{"formula": "VMn2Ga", "sg": "No. 225", "xc": "DFT-r2SCAN", "remark": "doubtful", "reflectance (589 nm) [%]": 47.76, "n(193 nm)": 1.582}
{"formula": "NaCd2InS4", "sg": "No. 121", "xc": "DFT-HSE06", "reflectance (589 nm) [%]": 16.52, "n(589 nm)": 2.369, "extinction coefficient at 589 nm": 0.000, "n(193 nm)": 2.623, "extinction coefficient at 193 nm": 1.374}
{"formula": "Cs2AgCuCl6", "sg": "No. 139", "xc": "DFT-r2SCAN", "reflectance (589 nm) [%]": 14.19, "n(589 nm)": 1.118, "extinction coefficient at 589 nm": 0.852, "n(193 nm)": 2.000, "extinction coefficient at 193 nm": 0.301}
{"formula": "Sn6GaBi", "sg": "P4/mmm", "xc": "GAM", "reflectance (589 nm) [%]": 89.74, "n(589 nm)": 1.395, "extinction coefficient at 589 nm": 6.975, "n(193 nm)": 0.144, "extinction coefficient at 193 nm": 2.134}
{"formula": "cadmium selenide", "sg": "No. 136", "xc": "DFT-PBEsol", "remark": "doubtful: the k-mesh, or the interpolation on it, may be too coarse", "reflectance (589 nm) [%]": 23.74, "n(589 nm)": 2.849, "extinction coefficient at 589 nm": 0.357, "experimental value": "CdSe (P63mc): refractive index = 2.5 (300 K)"}
{"formula": "Ir2SnPb7", "sg": "No. 8", "xc": "DFT-r2SCAN", "reflectance (589 nm) [%]": 62.99, "n(589 nm)": 3.014, "extinction coefficient at 589 nm": 4.057, "n(193 nm)": 0.782, "extinction coefficient at 193 nm": 2.122}
{"formula": "Sc3RhNi2Ge3", "sg": "No. 38", "xc": "DFT-PBEsol", "reflectance (589 nm) [%]": 47.43, "n(589 nm)": 3.399, "extinction coefficient at 589 nm": 2.552, "n(193 nm)": 1.672, "extinction coefficient at 193 nm": 1.993}
{"formula": "Zr3VN4", "sg": "Pm-3m", "xc": "DFT-r2SCAN", "remark": "not the ground state", "reflectance (589 nm) [%]": 60.33, "n(589 nm)": 1.033, "extinction coefficient at 589 nm": 2.506, "n(193 nm)": 2.590, "extinction coefficient at 193 nm": 1.583}